PbMn$_2$I$_6$ (C2/m), 2D sheet, 2 layers / LDA / valence band maximum below the vacuum level 5.62 eV
Zr$_2$SeTe$_3$, 2D sheet / OFR2 / electron affinity (EA) 4.87 eV
IrZnGa$_4$ (I4/mcm) / TM / N(E) within ~0.4 eV of E$_F$ 0.418 states/eV per atom
ZrNbCGe (P-3m1), (11-20) surface, 8.1 Å film / SCAN+rVV10 / work function φ 3.66 eV